Crystal & Symmetry & Case & Functional & d$_{min}$(In–Te), q = -2 [Å] & Indium displacement from the lattice site in the -2 charge state [Å] \\
\hline
2H-MoTe2 & P63/mmc & In on Mo's site & HSE06 hybrid DFT & 2.85 & 0.11 \\